{"compound": "Ti2Al3Ag3", "space_group": "Pm, no. 6", "method": "LAK", "remark": "doubtful: it includes the strain energy of another functional's geometry", "ΔHf [eV per atom]": -0.03}
{"compound": "delta-Ni2Al3", "method": "PET-OMat-S (machine-learned potential)", "ΔHf [eV per atom]": -0.61, "observed": "formation enthalpy = -0.5858 eV/atom (δ)"}
{"compound": "TiRuAl6", "space_group": "P4/mmm, no. 123", "method": "rMS-RPBEl", "ΔHf [eV per atom]": -0.36}
{"compound": "SrIn2PbCl6", "space_group": "R3, no. 146", "method": "DFT-HSE06", "ΔHf [eV per atom]": -1.50}
{"compound": "Pt2PdGa", "space_group": "Fmmm, no. 69", "method": "DFT-HSE06", "remark": "doubtful: it includes the strain energy of another functional's geometry", "ΔHf [eV per atom]": -0.61}
{"compound": "Nb4Li3", "space_group": "P6/mmm, no. 191", "method": "DFT-PBEsol", "ΔHf [eV per atom]": 0.43}
{"compound": "NaSrAs", "space_group": "F-43m, no. 216", "method": "DFT-r2SCAN", "ΔHf [eV per atom]": -1.05}
{"compound": "Ta2Al", "space_group": "Fmmm, no. 69", "method": "PET-MAD-S 1.6 (machine-learned potential)", "ΔHf [eV per atom]": -0.22, "observed": "Ta2Al (P42/mnm): formation enthalpy = -34.2 kJ/mol, or -0.118 eV/atom (298 K, Knudsen effusion mass spectrometry)"}